Computed values

Formula	Case	Method	Remark	Result
low quartz (SiO2)	Si-site Ga paired with Si-site B (Ga_Si–B_Si), charge -1, spin 1/2, about C1 symmetry, nucleus: O with 1 B at 1.44 Å and 1 Si at 1.60 Å, 2.3 Å from the atom with the most spin	DFT-HSE06	-	p-orbital spin population in the atom's PAW sphere 0.061 electrons
CO adsorbed on the clean InP(110) surface	coverage 0.68 × 10¹⁴ cm⁻², molecular state	rev-vdW-DF2//r2SCAN+rVV10	the same calculation in r2SCAN+rVV10 missed its lab check	adsorption energy, negative when adsorption is favourable -0.32 eV
Ir(111), with a quarter layer of O in fcc hollows (2×2)	N atom (bonded to 2 C and Ta; N-C 1.40 to 1.46 Å, N-Ta 2.07 Å; one of 3 alike) of intact adsorbed Ta(NMe2)5, coverage 0.98 per nm²	r2SCAN ΔSCF on r2SCAN+rVV10 geometries	not checked against measurements; at best metastable, as a reacted form is lower	core-level N 1s binding-energy shift (relative to N bonded to 2 C and Ta in gaseous Ta(NMe2)5, 1.44, 1.45 and 2.03 Å from its heavy neighbours, after adding the adsorbate-free surface's work function) 0.68 eV; initial-state part of the N 1s shift (relative to N bonded to 2 C and Ta in gaseous Ta(NMe2)5, 1.44, 1.45 and 2.03 Å from its heavy neighbours, after adding the adsorbate-free surface's work function) 2.61 eV; final-state (screening) part of the N 1s shift (relative to N bonded to 2 C and Ta in gaseous Ta(NMe2)5, 1.44, 1.45 and 2.03 Å from its heavy neighbours, after adding the adsorbate-free surface's work function) -1.93 eV
anatase-type TiO2 doped with 1 Ti-site Mg and 2 O-site F per 16 formula units	most stable configuration found, fully relaxed cell, C2 symmetry	DFT-PBEsol	not checked against measurements	min. optical phonon freq. at Γ (48 atoms/cell, no NAC) 69 cm^-1; ω_max(Γ) (optical modes, 48-atom cell, no LO-TO splitting) 844 cm^-1